First-principles data

gas-phase reaction AlH3(NEtMe2) + H2O → AlH2(OH)(NEtMe2) + H2
functional: PBE0-D3(BJ)
remark: not checked against measurements
heat of reaction at 298 K (ΔH, negative if exothermic): -112.1 kJ/mol
ΔrS(298 K, 1 bar): -30 J/(mol K)

perovskite-type BaTiO₃, SG R3m, σ_ij = 0, pseudocubic a ≤ b ≤ c
functional: PBEsol on r²SCAN+rVV10 geometries
remark: not checked against measurements
mean Born effective charge Z*_aa of Ba: 2.80 e
mean Born charge of barium in the b direction: 2.80 e
mean Z*_cc(Ba): 2.80 e
mean Born effective charge Z*_aa of Ti: 6.19 e
mean Born charge of titanium in the b direction: 6.19 e
mean Z*_cc(Ti): 6.19 e

monoanion [MoCl₂(OH)₂(H₂O)₂]⁻ in water solution, geometry: octahedral, multiplicity: 4
functional: ωB97M-V/SMD//B3LYP-D4 with no outer waters
lowest Wiberg index of any molybdenum–chlorine bond: 0.45
maximum Mo–Cl Wiberg bond index: 0.55
lowest Mo–OH Wiberg bond index: 0.57
maximum Mo–OH Wiberg bond index: 0.61
smallest Wiberg bond order among the Mo–OH2 bonds: 0.24
greatest Mo–O_w Wiberg index among the water ligands: 0.26

monoclinic GaInO₄Zn (P2/m), gallium–oxygen divacancy (V_Ga–V_O), Ga and Zn ordered in rows, charge 0, spin 1/2, on the O site with 2 Ga and 2 Zn at a mean 1.99 Å, about C1 symmetry, nucleus: O with 1 Ga at 1.88 Å and 1 Zn at 1.99 Å, with the most spin
functional: r²SCAN on HSE06 geometries
remark: in a test radical the isotropic part was over 25% off the all-electron value
a_iso(¹⁷O): -86.4 MHz
uniaxial hyperfine constant b of the oxygen-17 nucleus (A∥ = a + 2b): -106 MHz

tetragonal P42/nmc phase of ZrO₂ in which yttrium replaces 6.25% of the cations, filling consecutive cation planes normal to the polar phase's b axis one at a time, and 1.56% of the oxygen atoms are removed for charge balance, Zr₃₀Y₂O₆₃ cell at its equilibrium lattice parameters
functional: r²SCAN+rVV10
short lattice constant of the pseudocubic cell: 5.100 Å
intermediate pseudo-cubic cell parameter: 5.102 Å
longest cell edge in the pseudocubic setting: 5.184 Å

asymmetric 78° (1 -2 11)/(6 1 -11) bicrystal boundary in Ru₂Al₃ (Os₂Al₃ prototype)
functional: LAK + Landauer transport
remark: the same calculation in r2SCAN missed its lab check on pure metals' clean boundaries; a form of nearly equal energy has another resistance
Sharvin-corrected specific resistance: 4.15 fΩ m²
⟨R⟩ for electrons impinging from the (1 -2 11) grain: 61.8 %
⟨R⟩ for electrons impinging from the (6 1 -11) grain: 66.8 %
conductance per area from the Landauer formula: 0.1549 ×10¹⁵ S/m²

a regular Al-O bond near the interface of amorphous Al2O3 on amorphous InGaZn4O7, 1.3 Å into the amorphous Al2O3 from interface 2, total charge 0, reaction: among the atoms of Al-O + HF, a step that breaks Ga-O, In-O, Zn-F, Zn-O, O-Al, O-H, Al-O and Al-O and forms In-O, Zn-O, O-Al, O-H, O-Al, Al-O, Al-F and Al-F
functional: r2SCAN
remark: one path at one site in one model; a more direct path may be much lower; more than one step, with one saddle converged; not checked against measurements
activation energy of the forward reaction: 1.78 eV
energy of the transition state relative to the final state: 1.37 eV

tetragonal P4mm KNbO₃(001) slab between two Ni-terminated NiAl(001) contacts held at the same potential, monodomain ferroelectric of 17 cation planes with KO terminations, CsCl-type NiAl epitaxially strained to it, atomically sharp interfaces
functional: RPBE on r²SCAN+rVV10 geometries
remark: the same calculation in HSE06 missed its lab check; a band edge is near the Fermi level in r2SCAN+rVV10, so carriers may spill into the film
electron barrier height for polarization directed away from the interface: 0.77 eV
electron barrier height for polarization directed toward the interface: -0.01 eV
hole SBH at the interface on the tail side of the polarization vector: 0.87 eV
E_F − E_V at the interface that the polarisation points towards: 1.64 eV

B-Ta2O5 (C2/c), K on Ta's site
functional: r2SCAN
remark: this charge state isn't settled
Bader charge on K for defect charge state q = +4: 0.87 e
Bader charge on K for defect charge state q = +1: 0.86 e
Bader charge on K for defect charge state q = -1: 0.85 e
Bader charge on K for defect charge state q = -4: 0.82 e

the gas-phase dissociative electron attachment e⁻ + ZnEt(NiPr2) → Zn(NiPr2)⁻ + C2H5
functional: PBE0-D3(BJ)//ωB97X-D3(BJ)
remark: not checked against measurements
0 K thermochemical limit for the reaction: 1.67 eV

reaction intermediate of Co(CH₂CHCH₂)(CO)₃ + Al(CH₃)₂Cl → CoCl(CO)₃ + Al(CH₂CHCH₂)(CH₃)₂ (ligand exchange, gas phase), on the singlet surface, new bonds made with the old ones still present
functional: r²SCAN-D4//ωB97X-D3(BJ)
remark: not checked against measurements
ΔH(298 K) relative to separated reactants: 11.0 kJ/mol

gaseous CuCp(CO), name: carbonyl(cyclopentadienyl)copper
functional: ωB97X-D3(BJ)
shortest centre–ligand Cu–C bond distance: 1.801 Å
longest Cu–C distance from the central atom to a ligand: 2.192 Å
∠(C–Cu–Cp_cent): 180 degrees